crystal  space group  system  functional  remark  result
monoclinic Sc2BiTe  #12  -  vdW-DF-cx  -  density of states N(E) averaged over approximately EF ± 0.4 eV 0.618 states/eV per atom
monoclinic Pb3Hg3SeTeS4  #8  -  PET-OMAD-S (machine-learned potential)  -  incompressibility 32 GPa
cubic CrNi3Te4  #215  V_Cr⁰, relative to the pure elements, supercell of 32 atoms  PBEsol  -  defect formation energy 0.51 eV
trigonal NaLiNiO2  #156  -  r2SCAN  -  unit-cell edge length a 3.267 Å; c 5.636 Å; crystal density 3.846 g cm⁻³; avg. NN distance rNN 2.026 Å; mean separation ⟨d⟩ between nickel and its 4 closest neighbors 1.964 Å
Hf4RuRh3  I4/mmm  Nb substituting for Hf, 1 in 16  LDA  -  density of states N(E) averaged over approximately EF ± 0.4 eV 0.825 states/eV per atom
monoclinic Ti3Co3Ni2Al2  #12  -  PET-OMat-S (machine-learned potential)  -  incompressibility 161 GPa
BaCuBi  I41md  (110) surface, 10.0 Å film  WC  doubtful: it includes the strain energy of another functional's geometry  E_surf 0.65 J/m2
Rb2CaMgSb2  P-4m2  neutral Rb-on-Ca antisite, 24-atom cell  r2SCAN  -  average nearest-neighbor outward relaxation at the defect site 0.205 Å; maximum displacement of a host atom from its unrelaxed position 0.208 Å
tetragonal Y5InTe4  #87  -  PET-OMAD-S (machine-learned potential)  -  lowest optical phonon frequency at Γ (imaginary shown as negative) 51.43 cm-1
tetragonal TiAu2Cu  #123  -  PBEsol  -  density of states N(E) averaged over approximately EF ± 0.2 eV 0.629 states/eV per atom; mean carrier speed at the Fermi energy 4.439 10⁵ m/s; spin polarisation near the Fermi level 1.92 %; Voigt–Reuss–Hill shear modulus 33.30 GPa; Hill-averaged Young's modulus 93.32 GPa; single-crystal elastic constant C11 169.6 GPa
orthorhombic ScGa2AlN4  #38  V_Al⁰, 32 atoms per supercell  HSE12  doubtful: the moment doesn't fit the electron count, so bands are partly filled on this k-mesh  calculated largest eigenvalue gap in the neighborhood of the Fermi level 1.186 eV; calculated E_gap (HOMO-LUMO) 0.000 eV; net spin magnetisation per cell 2 μB; maximum site-projected spin moment 0.694 μB
ZrAgInSn  Pmmm  -  r2SCAN+rVV10  -  density of states N(E) averaged over approximately EF ± 0.4 eV 0.355 states/eV per atom; mixing energy relative to ZrAgIn2 and ZrAgSn2 in the P4/mmm structure -22.19 meV atom⁻¹
(110)-oriented cubic Ir2ZnAl surface  #225  12.7 Å slab  r2SCAN  doubtful  density of states N(E) averaged over approximately EF ± 0.2 eV 0.463 states/eV per atom
Pd8Ag  -  slab cut parallel to the (100) plane, ~8 Å slab cut parallel to the {110} planes of the cubic parent structure  PBEsol  -  WF 4.81 eV
trigonal Ag5Pb2O6  #162  Bi_Ag (3-fold site), 1 out of 10  LDA  doubtful: it includes the strain energy of another functional's geometry  ΔE_sub 0.29 eV
monoclinic LaY2Ir7Cu2  #12  Sc_Y, 1 out of 6  BEEF-vdW  -  density of states N(E) averaged over approximately EF ± 0.4 eV 0.735 states/eV per atom